DFT results

Q: What does r²SCAN+rVV10 give for monoclinic Ni2Zr(CN2)N2 in C2/m (remark: the magnetic order is undecided)?
A: The net spin moment is 0.00 μB per atom.

Q: What does DFT-PBEsol give for monoclinic FeNi3GaGe3 in Pm?
A: The formation energy per atom is -0.29 eV per atom.

Q: What does DFT-r2SCAN give for Fe3CoCuAl5 in Pm (remark: the magnetic order is undecided)?
A: The net spin moment is 0.05 μB per atom.

Q: What does DFT-r2SCAN give for orthorhombic Ti2Pt3 in Cmcm?
A: The formation energy per atom is -1.00 eV per atom.

Task: estimate the r²SCAN+U result for orthorhombic FePtInO5 in Pbam.
Answer: largest atomic magnetic moment 3.85 μ_B, μ_0M_s 0.00 T and ferromagnetic stabilization energy relative to the lowest competing magnetic order -17 meV per magnetic atom

Task: estimate the r²SCAN+rVV10 result for rhombohedral ScAg3Sb2 in R-3m.
Answer: formation energy per atom -0.18 eV per atom

Task: estimate the PET-MAD, harmonic, on a structure that the potential relaxed and DFT didn't result for orthorhombic Mg3B2N4 in Ccce.
Answer: wavenumber of the lowest-lying q = 0 optical phonon computed with an ML potential (negative for an unstable mode) 78 cm⁻¹, ω_max(Γ) (MLIP, no LO-TO splitting) 1727 cm⁻¹, lowest cell-doubling zone-boundary phonon frequency (MLIP, imaginary modes shown as negative) 38 cm⁻¹, imaginary soft-mode frequency from an ML potential (most negative value, 0 if none) 0 cm⁻¹, phonon ω_max (MLIP) 1852 cm⁻¹ and first moment of the normalised phonon DOS from a machine-learned potential 524 cm⁻¹

Task: estimate the r²SCAN+rVV10 result for trigonal Zr3CO4 in P-3m1.
Answer: calculated density 6.30 g/cm³, E_compound − E_competing phases 78 meV per atom, cohesive energy 7.66 eV per atom and total DOS at the Fermi energy 0.03 per eV per atom

Task: estimate the r²SCAN+rVV10 result for triclinic Sc3AsO6 in P-1.
Answer: calculated density 3.89 g/cm³, E_compound − E_competing phases 135 meV per atom and cohesive energy 6.41 eV per atom

Q: What does DFT-r2SCAN give for the (116) surface of Ti7Mn8Sn5 in I-4m2?
A: The vacuum work function is 3.91 eV.

Task: estimate the DFT-r2SCAN result for monoclinic ScGeO2(BO3) in P21/c.
Answer: formation energy per atom -2.70 eV per atom

Q: What does PBEsol+DMFT at 600 K with a fixed double counting give for orthorhombic LaCr2Fe2Al8 in Fmmm (double counting: fixed, bands: pbesol, kelvin: 600)?
A: The relative DMFT spectral weight of the magnetic ions at the poorer gap edge (taken as 0 for no gap or a gap set by a wide band) is 0.00 %.

Task: estimate the r²SCAN+rVV10 result for monoclinic AuVSe3 in P21/m (remark: the magnetic order is undecided).
Answer: largest atomic magnetic moment 1.32 μ_B, μ_0M_s 0.12 T, absolute value of the spin polarization at E_F 46 % and ferromagnetic stabilization energy relative to the lowest competing magnetic order 0.0 meV per magnetic atom

Q: What does LAK give for trigonal Sr2Mg3ZnP4 in P-3m1?
A: The volume is 22.8 A^3/atom.

Task: estimate the DFT-r2SCAN result for antiperovskite Lu3InN.
Answer: net spin moment 0.00 μB per atom

Task: estimate the DFT-r2SCAN result for BaHf5Sn3 in I4/mmm (remark: the magnetic order is undecided).
Answer: net spin moment 0.21 μB per atom

Q: What does DFT-r2SCAN give for LiNb2O5 in Cmcm?
A: The calculated density is 4.52 g/cm³, the E_compound − E_competing phases is 50 meV per atom, the cohesive energy is 6.33 eV per atom and the total DOS at the Fermi energy is 0.14 per eV per atom.

Task: estimate the DFT-r2SCAN result for orthorhombic La3Zn3Si2 in Cmcm.
Answer: calculated density 5.78 g/cm³, E_compound − E_competing phases 41 meV per atom, cohesive energy 3.79 eV per atom and total DOS at the Fermi energy 0.52 per eV per atom

Q: What does r²SCAN+U give for monoclinic MgMo2O4 in P2/m?
A: The calculated density is 5.68 g/cm³.

Q: What does DFT-r2SCAN give for BaGa5Si3 in C2/m?
A: The volume is 21.8 A^3/atom.

Q: What does DFT-r2SCAN give for orthorhombic CaAu in Cmcm?
A: The volume is 25.2 A^3/atom.

Q: What does r²SCAN+rVV10 give for Ag3SbO3 in R3c?
A: The volume is 14.6 A^3/atom.

Task: estimate the r²SCAN+rVV10 result for rhombohedral RuPoBr6 in R3.
Answer: computed E_g 1.04 eV

Task: estimate the LAK result for tetragonal ZnSi3P2 in I-4.
Answer: calculated density 2.95 g/cm³ and E_compound − E_competing phases 13 meV per atom

Q: What does DFT-r2SCAN give for ZrSiO4 in I41/amd?
A: The calculated density is 4.63 g/cm³, the E_compound − E_competing phases is -40 meV per atom and the cohesive energy is 7.04 eV per atom.
In the lab, ZrSiO4 (I41/amd) shows a density of 4.56 g/cm³ (zircon).

Task: estimate the G₀W₀@r²SCAN result for tetragonal CsHgF2 in P-4m2 (start: r²SCAN).
Answer: minimum direct band gap E_g (G0W0 on r2SCAN) 3.74 eV and difference between the direct and fundamental band gaps (G0W0 from r2SCAN) 0.54 eV

Q: What does DFT-HSE06 give for LaCuSeS in Pmmn?
A: The computed smallest direct gap is 0.30 eV and the bandgap calculated with spin–orbit coupling (SOC) is 0.22 eV.

Task: estimate the DFT-r2SCAN result for triclinic Mg4TaN4 in P-1.
Answer: formation energy per atom -1.08 eV per atom

Q: What does DFT-r2SCAN give for monoclinic SrYSnSb3 in P21/m?
A: The computed E_g is 0.00 eV.

Q: What does G₀W₀@r²SCAN give for guanajuatite (Bi2Se3) (start: r²SCAN, carriers: electrons)?
A: The m_e* (G0W0, lightest direction) is 0.38 m_0, the G₀W₀ conduction-band effective mass in the heavy-mass direction is 0.75 m_0, the assured DOS mass m_d* for electrons from G₀W₀ is 0.82 m_0, the n-type Fermi surface complexity factor N_v*K* from G0W0 is 2.4 and the assured N_v*K* for electrons from one-shot GW is 2.4.

Task: estimate the DFT-PBEsol result for monoclinic Pr4Mn8GeSi3C4 in Pm.
Answer: shear modulus 83 GPa and Young's modulus of elasticity 206 GPa

Task: estimate the DFT-r2SCAN result for monoclinic Fe2Ni2Ir in C2/m.
Answer: formation energy per atom -0.10 eV per atom